Simulation summary

[r2SCAN meta-GGA] Ba3AgSi2O8 (space group C2/m): maximum local spin magnetic moment μ_spin within a sphere = 0.43 Bohr magnetons
[r2SCAN meta-GGA] Sc5Co2In4 (space group Pbam): maximum local spin magnetic moment μ_spin within a sphere = 1.03 Bohr magnetons, avg. spin splitting (VBM − 1 eV to VBM) = 0.018 eV, avg. spin splitting (CBM to CBM + 1 eV) = 0.016 eV, maximum current spin polarization = 7 %, stabilization energy of the best altermagnetic state over the best competing magnetic state = 4.3 meV per magnetic atom
[r2SCAN meta-GGA] indite (FeIn2S4): maximum local spin magnetic moment μ_spin within a sphere = 3.33 Bohr magnetons
[r2SCAN meta-GGA] CrCoAl12 (space group Amm2): maximum local spin magnetic moment μ_spin within a sphere = 0.44 Bohr magnetons
[r²SCAN+U+rVV10] Mg3NiCl8 (space group R-3m): maximum local spin magnetic moment μ_spin within a sphere = 1.68 Bohr magnetons
[r²SCAN+U] NiGeTeO6 (space group P-31c): maximum local spin magnetic moment μ_spin within a sphere = 1.76 Bohr magnetons, avg. spin splitting (VBM − 1 eV to VBM) = 0.007 eV, avg. spin splitting (CBM to CBM + 1 eV) = 0.011 eV, stabilization energy of the best altermagnetic state over the best competing magnetic state = 1.8 meV per magnetic atom
[r²SCAN+U] PuP2IO8 (space group C2/m): maximum local spin magnetic moment μ_spin within a sphere = 3.55 Bohr magnetons
[r²SCAN+U+rVV10] MnGa2I2Br6 (space group C2/m): maximum local spin magnetic moment μ_spin within a sphere = 4.55 Bohr magnetons